First-principles data

## W_Hf near the a-HfO₂/monolayer WS₂ interface, 2.3 Å into the amorphous HfO2 from interface 1, at a site bonded to 6 O
HSE06+D3(BJ) results
remark: one site in one model; one charge is only metastable; this method missed its lab check; includes rebonding
vertical level above valence band of monolayer WS2 (charge 0 to +1): 1.50 eV
relaxation energy after the vertical transition (charge 0 to +1): 1.17 eV
mass-weighted displacement ΔQ between the charge states (+1/0): 15.6 amu^½ Å